{"formula": "8-formula-unit CaTiO3 perovskite supercell with 1 Y substituted for Ca and 1 Al for Ti", "case": "one quasi-random structure, cell and atomic positions fully optimized", "xc": "r2SCAN+rVV10", "remark": "not checked against measurements", "total energy relative to the perovskite end members (0.875 CaTiO3 + 0.125 YAlO3) [meV per formula unit]": 24.7}